Calculated properties

Zr₅Au₃B (P6₃/mcm) / r2SCAN / width of hyperbolic range 0.00 eV / mean interband ε2 from 800 to 2500 nm 37
La₃Ni₃Al (Cmcm) / r2SCAN / width of hyperbolic range 0.00 eV / mean interband ε2 from 800 to 2500 nm 50
Ba₂AgZn₄Al₃ (P-4m2) / r2SCAN / width of hyperbolic range 0.00 eV / mean interband ε2 from 800 to 2500 nm 35
Sc₂Mg₃Au₂Zn (P-4m2) / r2SCAN / width of hyperbolic range 0.00 eV / mean interband ε2 from 800 to 2500 nm 40
TiMo (Cmmm) / r2SCAN / width of hyperbolic range 0.00 eV / mean interband ε2 from 800 to 2500 nm 43
Ba₃Zn₅ (P6₃/mmc) / r2SCAN / width of hyperbolic range 0.00 eV / mean interband ε2 from 800 to 2500 nm 33
Mg3Rh4Sn4 (Immm) / r2SCAN / width of hyperbolic range 0.00 eV / mean interband ε2 from 800 to 2500 nm 39
CaPtAs (P-6m2) / r2SCAN / width of hyperbolic range 0.41 eV / mean interband ε2 from 800 to 2500 nm 12
Ca₂MgAu₄Si₃ (P-4m2) / r2SCAN / width of hyperbolic range 0.00 eV / mean interband ε2 from 800 to 2500 nm 24
Mg₂AgAl (Pmmm) / r2SCAN / width of hyperbolic range 0.00 eV / mean interband ε2 from 800 to 2500 nm 52
Sr4PdIn3 (Pmm2) / r2SCAN / width of hyperbolic range 0.00 eV / mean interband ε2 from 800 to 2500 nm 24
SrCoB (P4/nmm) / r2SCAN+rVV10 / width of hyperbolic range 0.00 eV / mean interband ε2 from 800 to 2500 nm 21
Ca₂NiRhSn₂ (Pmc2₁) / r2SCAN / width of hyperbolic range 0.00 eV / mean interband ε2 from 800 to 2500 nm 35
Ti₂PtAuAl₂ (P-6m2) / r2SCAN / width of hyperbolic range 0.00 eV / mean interband ε2 from 800 to 2500 nm 30
AgIn (P-6m2) / r2SCAN / width of hyperbolic range 0.00 eV / mean interband ε2 from 800 to 2500 nm 58
Sr₂Pd₂Sn₃ (C2/m) / r2SCAN / width of hyperbolic range 0.00 eV / mean interband ε2 from 800 to 2500 nm 31
Zr₃Cu₄Zn₄ (C2/m) / r2SCAN / width of hyperbolic range 0.00 eV / mean interband ε2 from 800 to 2500 nm 39
delta-dinickel silicide / r2SCAN / width of hyperbolic range 0.00 eV / mean interband ε2 from 800 to 2500 nm 30
Ca₂Ni₄Ge₃Sb (P-4m2) / r2SCAN / width of hyperbolic range 0.10 eV / mean interband ε2 from 800 to 2500 nm 37
Zn₃Ga (I4/mmm) / r2SCAN / width of hyperbolic range 0.00 eV / mean interband ε2 from 800 to 2500 nm 35
CaPd₂Sn (R-3m) / r2SCAN / width of hyperbolic range 0.17 eV / mean interband ε2 from 800 to 2500 nm 6.0
VPd₃ (P6₃/mmc) / r2SCAN / width of hyperbolic range 0.00 eV / mean interband ε2 from 800 to 2500 nm 52
RhPd2Sb6 (P-31m) / r2SCAN / width of hyperbolic range 0.00 eV / mean interband ε2 from 800 to 2500 nm 36
BaCu4Se4 (I4/m) / r2SCAN / width of hyperbolic range 0.00 eV / mean interband ε2 from 800 to 2500 nm 7.0